Computed values

[DFT-PBEsol] Mg₃ZnF₈ [Immm, no. 71], neutral point defect Vac_F (site 2 of 3), 36-atom cell, chemical potentials of the pure elements: formation enthalpy = 6.04 eV
[DFT-PBEsol] CsCl-type YCu, neutral point defect Vac_Y, 32-site supercell, μ_Y at the Y-rich limit: formation enthalpy = 2.37 eV
[DFT-PBEsol] Li2Mg [Cmcm], neutral Mg vacancy, 36-atom cell, Li-rich (remark: doubtful: it includes the strain energy of another functional's geometry): formation enthalpy = 0.59 eV
[vdW-DF2] NbVMo₂S₈ [P6̄m2, no. 187], neutral vanadium self-interstitial, 36-atom cell, chemical potentials of the pure elements (remark: doubtful: it includes the strain energy of another functional's geometry): formation enthalpy = -0.68 eV
[PET-OMat-S (machine-learned potential)] LaIn2N3 [P-3m1], neutral N interstitial, 24-atom cell, from the pure elements: formation enthalpy = 2.21 eV
[DFT-PBE] Na₃Cl₂I [P3̄m1, no. 164], neutral point defect Hᵢ, +2.4% biaxial strain in the (0001) plane of the ordered structure, 24-atom supercell, referenced to the pure elements: formation enthalpy = 2.26 eV
[DFT-PBE] Zr₂GeSiO₈ [I4̄, no. 82], neutral point defect Siᵢ, 24-atom cell, chemical potentials of the pure elements: formation enthalpy = 4.70 eV
[MACE-MPA-0 (machine-learned potential)] delta-MoN [P63mc], neutral He interstitial, 32-atom cell, N-rich: formation enthalpy = 0.64 eV
[DFT (LDA)] zinc-blende ZnSe, neutral point defect Liᵢ, 32-site supercell, μ_Se at the Se-rich limit (remark: doubtful: it includes the strain energy of another functional's geometry): formation enthalpy = 0.25 eV
[PET-OMat-S (machine-learned potential)] TaMoN₂ [P3̄m1, no. 164], neutral point defect Vac_Ta, 36-atom cell, chemical potentials of the pure elements: formation enthalpy = 1.82 eV
[PET-OMat-S (machine-learned potential)] Mg₄ZnS₅ [C2/m, no. 12], neutral point defect Vac_S (next to 6 Mg), 30-atom cell, chemical potentials of the pure elements: formation enthalpy = 4.27 eV
[DFT-PBE] Pb₃STe₂ [I4/mmm, no. 139], neutral point defect Oᵢ, 30-atom cell, chemical potentials of the pure elements (remark: doubtful: it includes the strain energy of another functional's geometry): formation enthalpy = 0.92 eV
[DFT-PBEsol] TaNbC2 [P3], neutral Ta vacancy (site 2 of 3), 36-atom cell, from the pure elements: formation enthalpy = 7.02 eV
[DFT-PBEsol] Ca₆O₄SeS [P3̄m1, no. 164], neutral point defect Vac_O (site 2 of 2), 36-atom cell, chemical potentials of the pure elements: formation enthalpy = 6.43 eV
[DFT-r2SCAN] WMo2TaN4 [P-6m2], neutral N vacancy (next to 3 Mo and 3 Ta), 32-atom cell, from the pure elements: formation enthalpy = 3.30 eV
[rSCAN] GeSi₅N₈ [Pm, no. 6], neutral point defect Ge_Si (site 2 of 5), 28-atom cell, chemical potentials of the pure elements (remark: doubtful: it includes the strain energy of another functional's geometry): formation enthalpy = 2.83 eV
[PET-OMAD-S (machine-learned potential)] WMoSi4 [Cmmm], neutral Mo vacancy, 36-atom cell, from the pure elements: formation enthalpy = 3.83 eV
[WC] WIr₃O₈ [Cmmm, no. 65], neutral point defect Hᵢ, 24-atom cell, chemical potentials of the pure elements (remark: doubtful: it includes the strain energy of another functional's geometry): formation enthalpy = -0.01 eV
[PET-OMAD-S (machine-learned potential)] BaSrZrNbO₆ [F4̄3m, no. 216], neutral point defect Sr_Ba, 40-atom cell, chemical potentials of the pure elements: formation enthalpy = 0.10 eV
[PET-OMat-S (machine-learned potential)] TiTaCN [R3m], neutral N-on-C antisite, 28-atom cell, from the pure elements: formation enthalpy = -1.08 eV
[PET-OMAD-S (machine-learned potential)] W₂MoGe₂Si₄ [Cm, no. 8], neutral point defect Mo_Ge (next to 3 Ge, 3 Mo, 2 Si and 2 W), 27-atom cell, chemical potentials of the pure elements: formation enthalpy = 2.04 eV
[DFT (LDA)] CSi₅ [P3m1, no. 156], neutral point defect Vac_Si (site 5 of 5), 24-site supercell, μ_Si at the Si-rich limit (remark: doubtful: it includes the strain energy of another functional's geometry): formation enthalpy = 2.51 eV
[DFT-PBEsol] CdHg₂Te₃ [P3m1, no. 156], neutral point defect Vac_Cd, 24-atom cell, chemical potentials of the pure elements: formation enthalpy = 2.10 eV
[DFT-PBE] MoSi3C4 [P3m1], neutral C vacancy (site 3 of 4), 32-atom cell, from the pure elements (remark: doubtful: it includes the strain energy of another functional's geometry): formation enthalpy = 0.68 eV
[PET-OMAD-S (machine-learned potential)] TiTa₂Ge₂Si₄ [C2, no. 5], neutral point defect Ti_Si (next to 5 Si, 2 Ta and 3 Ti), 27-atom cell, chemical potentials of the pure elements: formation enthalpy = 0.88 eV
[MACE-MPA-0 (machine-learned potential)] HfZrO4 [Pc], neutral O interstitial, 24-atom cell, from the pure elements: formation enthalpy = 1.68 eV
[DFT-PBE] ZrTi3Mo4Si8 [C2], neutral Ti-on-Mo antisite (next to 6 Si), 32-atom cell, from the pure elements (remark: doubtful: it includes the strain energy of another functional's geometry): formation enthalpy = -0.37 eV
[DFT-PBEsol] tungsten disilicide (WSi₂) [Immm, no. 71], neutral point defect Vac_W, (100) biaxial strain ε = -0.5%, 27-atom cell, Si-rich limit: formation enthalpy = 2.04 eV
[rSCAN] LaPd₅ [P6/mmm, no. 191], neutral point defect Vac_Pd (6-fold site), 36-site supercell, μ_Pd at the Pd-rich limit (remark: doubtful: it includes the strain energy of another functional's geometry): formation enthalpy = 1.11 eV
[SevenNet-0 (machine-learned potential)] alumotantite (aluminium tantalate), neutral point defect Vac_Ta, 48-atom cell, chemical potentials of the pure elements: formation enthalpy = 17.43 eV
[PET-OMat-S (machine-learned potential)] PdNiGe₂ [Pmn2₁, no. 31], neutral point defect Niᵢ, 32-atom cell, chemical potentials of the pure elements: formation enthalpy = 0.12 eV
[DFT-PBEsol] K₂AgBiSb₂ [P4̄m2, no. 115], neutral point defect Vac_Ag, 24-atom cell, chemical potentials of the pure elements: formation enthalpy = 0.59 eV